DFT results

1. a-Al2O3 slab with 7.2 surface OH per nm², reaction Mo(MeCp)(CO)2(NO) → Mo(MeCp)(CO)(NO)* + CO (Mo(MeCp)(CO)2(NO) = dicarbonyl(methylcyclopentadienyl)(nitrosyl)molybdenum) at a full inhibitor layer of acetylacetone (enol) (bound by Hacac + OH* → C5H7O2* + H2O; 3.6 per nm²), 1.11 nm² slab cell, gas phase at 10 Pa: transition-state theory on r2SCAN+rVV10 (remark: not checked against measurements; a surface atom is drawn up, over an unknown barrier; an unconfirmed saddle; one patch of a glass that a learned potential made; the slab has a lower form; with estimated vibrations) log₁₀ of the Arrhenius prefactor for the surface reaction starting from the adsorbed state, in s⁻¹, at 250 °C 11.3, common logarithm of the forward reaction rate coefficient (per second, from the adsorbed state) at 250 °C -12.9
2. clean Cu(111) surface, reaction [C5H4N]* + Hf(NMe2)4 → NMe2* + [C5H4N]Hf(NMe2)3* (Hf(NMe2)4 = tetrakis(dimethylamido)hafnium) at a full inhibitor layer of pyridine (bound by pyridine → C5H4N* + ½ H2; 4.7 per nm²), 1.48 nm² slab cell, gas phase at 10 Pa: transition-state theory on r2SCAN+rVV10 (remark: not checked against measurements; a surface atom is drawn up, over an unknown barrier; from a constrained structure, not a true saddle; with estimated vibrations) log₁₀ of the Arrhenius prefactor for the surface reaction starting from the adsorbed state, in s⁻¹, at 250 °C 9.9, common logarithm of the forward reaction rate coefficient (per second, from the adsorbed state) at 250 °C -19.0